DFT results

## Tl3Cr(O2)4 [I-42m]
r2SCAN+U results
calculated density: 7.04 g/cc
decomposition energy (negative if stable): 333 meV atom⁻¹

## LuSF [R-3m]
DFT-r2SCAN results
calculated density: 6.82 g/cc
decomposition energy (negative if stable): 15 meV atom⁻¹
atomization energy per atom: 5.95 eV per atom
observed: LuSF (hexagonal β, P63/mmc): density = 6.73 g/cm³ (X-ray density)